compound; space group; method; remark; formation energy per atom [eV per atom]
BiGaSeTe2; R-3m, rhombohedral; DFT-LDA; doubtful: it includes the strain energy of another functional's geometry; -0.21
Na2CuBi; Cmcm, orthorhombic; HSE06 hybrid DFT; -; -0.30
Pb2CaBiBr2Cl; P4/mmm; r2SCAN meta-GGA; -; -1.11
Ba2Mg3In; R-3m; r2SCAN+SOC; -; -0.24
GaAlNP; P-4m2; HSE06 hybrid DFT; -; -0.53
CaIrGaSi; R3m, rhombohedral; PET-OMAD-S (machine-learned potential); -; -0.63
MnZnSe2; R-3m, rhombohedral; AM05; "not the ground state; doubtful: it includes the strain energy of another functional's geometry"; -0.30
Ti3C2V; P6_3/mmc, hexagonal; GGA-PBEsol; -; -0.55
Al4SiGe3P4; Cm; GGA-PBEsol; -; -0.32
Sc2Bi3Sb3S12; R3; SevenNet-l3i5 (machine-learned potential); -; -0.65
Pd2FeAu; P4/mmm, tetragonal; HSE06 hybrid DFT; doubtful: it relaxed to a cell whose proportions differ from the given one's by over 8%; -0.32
CoVO3; Cmcm; GGA-PBEsol; doubtful; -1.68